Computed values

Within DFT (r2SCAN), Nb3Se4 (P63/m) is found to have a mean linear thermal expansion at 300 K of 9.2 ppm/K, a mean linear thermal expansion from 300 to 1000 K of 9.8 ppm/K, a fully quasi harmonic thermal expansion at 300 K of 9.7 ppm/K, an electrons part of thermal expansion of 0.1 ppm/K, a mean Gruneisen parameter at 300 K of 1.14 and a thermal pressure at 300 K of 2.0 MPa/K.